DFT results

According to r2SCAN ΔSCF on r2SCAN+rVV10 geometries, a surface Ta atom (bonded to 10 Ta, and to O of the adsorbate; level with the adsorbate-free surface's top heavy atom; one of 2 alike) beside intact adsorbed acetic acid on bare Ta(110) slab (adsorbed at an areal density of 0.81/nm²) (remark: at best metastable, as a reacted form is lower) has an EB(Ta 4f7/2) (EF = 0, calibrated to one experimental line) of 22.25 eV, a ΔBE(Ta 4f7/2) vs. the substrate peak of 0.68 eV, an initial-state term of ΔEB(Ta 4f7/2) relative to the substrate line of 0.80 eV and a Ta 4f7/2 final-state shift vs. the substrate line of -0.12 eV.